Computed values

SevenNet-l3i5 (machine-learned potential) gives intermetallic PtMg₇ in Fm3̄m, no. 225 a lowest optical-branch frequency at the BZ center (negative for an imaginary mode) of -28.80 cm^-1. r2SCAN+rVV10 predicts that the zirconium nickel gold silicide ZrNiAuSi₂ in I4̄m2, no. 119 has a density of states N(E) averaged over approximately E_F ± 0.2 eV of 0.337 states/eV per atom. r2SCAN meta-GGA gives intermetallic ScZr₂Au₃Al₃ in Amm2, no. 38 (same cell size and shape as ScZr₂Cu₃Al₃) a density of states N(E) averaged over approximately E_F ± 0.2 eV of 0.336 states/eV per atom. MACE-MPA-0 (machine-learned potential) gives the lead bismuth niobium oxide Pb₂BiNbO₆ in C2/m, no. 12 a bulk modulus K of 116 GPa. r2SCAN meta-GGA predicts that intermetallic Ta₈Ru₃In in P4/mmm, no. 123 has a bulk modulus K of 202 GPa. EAM (force field) gives intermetallic Ni₇Ag in Fmm2, no. 42 a V/N of 11.9 Å3/atom. HSE06 hybrid DFT gives intermetallic Mo₂Co₅Rh in Amm2, no. 38 (+3% biaxial strain parallel to (010)) a net magnetization of 1.02 μB per atom. r2SCAN meta-GGA predicts that NiAg5In4 in C2/m (-1.2% biaxial strain in the (001) plane) has a maximum distance from Ni to its first-shell neighbors of 2.820 Å and an ε_zz (z normal to the (001) plane) of 1.235 %. r2SCAN meta-GGA gives Hf3Si2GeN8 in Cm (at 10 GPa) (remark: doubtful) a hole effective mass m_h* harmonically averaged over directions of 0.752 mₑ. HSE06 hybrid DFT gives Ca₄P₂ClI in R3̄m, no. 166 a calculated energy band gap of 2.39 eV. PET-OMAD-S (machine-learned potential) gives HgBe₄S₂Te₃ in R3m, no. 160 (remark: without LO-TO splitting) a highest optical phonon frequency at Γ of 603 cm^-1. B3PW91 gives the magnesium tantalum vanadium oxide MgTaVO₆ in Cm, no. 8 a calculated energy band gap of 4.32 eV. DFT (PBEsol) gives SbP₃ in R3, no. 146 an optical absorption threshold at 10 per micron of 0.817 eV, a reflectivity R(λ = 589 nm) of 55.87 %, a real refractive index (589 nm) of 3.597, a k at 589 nm of 3.386, a real refractive index (193 nm) of 1.142 and a k at 193 nm of 2.561. r2SCAN meta-GGA gives intermetallic Ti₂CuAl in Pmmm, no. 47 (16 GPa) a maximum distance from Ti to its first-shell neighbors of 2.762 Å and a relative volume variation of -9.706 %. HSE06 hybrid DFT gives the cesium lithium zirconium selenide Cs₂Li₂ZrSe₄ in C222, no. 21 a V/N of 32.6 Å3/atom. r2SCAN meta-GGA predicts that Cu₂SnSiP₄ in I4̄, no. 82 has a density of states N(E) averaged over approximately E_F ± 0.2 eV of 0.486 states/eV per atom, a G_Hill of 24.30 GPa, a polycrystalline Young's modulus (Hill) of 66.90 GPa, a C11 of 103.6 GPa, a C12 of 88.23 GPa and a C13 of 76.64 GPa. DFT (PBEsol) gives the lead tungsten fluoride PbWF₆ in R3̄, no. 148 a mass density of 5.948 g/cm3, a mean nearest-neighbor separation of 2.019 Å, a cell length a of 5.471 Å, a c lattice constant of 16.32 Å and a mean bond length between the W site and its 6 nearest neighbours of 1.953 Å. r2SCAN meta-GGA gives Mo2Si in P-62m a reflectivity R(λ = 589 nm) of 61.87 %, a real refractive index (589 nm) of 4.062, a k at 589 nm of 4.122, a real refractive index (193 nm) of 1.830 and a k at 193 nm of 2.331. PET-OMat-S (machine-learned potential) predicts that intermetallic Hf₃Ti₃Ni₄Zn₂ in I4/mmm, no. 139 (I4/mmm ordering, 78% unlike pairs) has an E − E(I4/mmm order, 100% unlike pairs) of 3.158 meV/atom. vdW-DF2 gives Hg₂ZnSTe₂ in I4̄m2, no. 119 a V/N of 32.2 Å3/atom. rev-vdW-DF2 predicts that HfSnS2Se2 in P-3m1 has a mass density of 6.027 g/cm3, a mean nearest-neighbor separation of 2.636 Å, a cell length a of 3.712 Å, a c lattice constant of 11.99 Å and a mean bond length between the Hf site and its 6 nearest neighbours of 2.669 Å. DFT (PBEsol) gives intermetallic Co₈Al in I4/mmm, no. 139 (ISPIN = 1) a density of states N(E) averaged over approximately E_F ± 0.4 eV of 2.097 states/eV per atom. r2SCAN meta-GGA predicts that TiSn₃S₆Se₂ in C2, no. 5 (1 GPa) has a maximum distance from S to its first-shell neighbors of 2.610 Å and a relative volume variation of -2.217 %. DFT (PBEsol) gives Cr₄Zn₂CAs in P3̄m1, no. 164 a C13 of 126.2 GPa, a C33 of 318.1 GPa, a C44 of 96.03 GPa, a largest on-site spin moment of 0.307 μB, a VRH Poisson's ratio of 0.273 and a polycrystalline P-wave velocity of 6.340 km s⁻¹.